DFT results

Formula, Symmetry, Case, Method, Result
rhombohedral Ni2PtAg3Bi6, R-3, "biaxially strained by +1% in the (0001) plane, cell otherwise fixed", optB88-vdW, calculated E_gap 0.00 eV
orthorhombic rubidium hydrogen sulfide (RbHS), Cmcm, (001)-plane biaxial strain: -2%, RS-DDH, calculated minimum direct energy gap 5.622 eV